Crystal	Space group	Functional	Hole self-trapping energy [eV]	Depth of the self-trapped hole's level [eV]
Ba3SnMo4O16	C2	r2SCAN	1.22	2.55
stishovite (silica)	P42/mnm, No. 136	r2SCAN	0.03	0.91
NaAlO2	Cm	r2SCAN	1.09	2.34
RbGa4O(OH)3F8	Cm, No. 8	r2SCAN	1.59	3.29
KErSi2O6	C2/c, No. 15	r2SCAN	0.92	2.37
Al4H6C3(BP4O16)(PO4)	P21, No. 4	r2SCAN	0.54	2.16
BeGaSiN3	Pna21, No. 33	r2SCAN	0.26	1.02
beta-tin tungstate	-	r2SCAN	0.94	2.54
ScTa3O9	Pmc21, No. 26	r2SCAN	0.68	1.92
Cs3ScBr6	R-3c, No. 167	r2SCAN+rVV10	0.78	2.24
RbKTiO2(O2)	Cc, No. 9	r2SCAN	1.31	2.76
K2NaZn4InF12	Imm2, No. 44	r2SCAN+rVV10	1.63	3.31